Computed values

Crystal; Space group; Theory; Shear modulus [GPa]; Young's modulus [GPa]
CsSc3Zr2N6; P-3m1; r2SCAN; 100; 250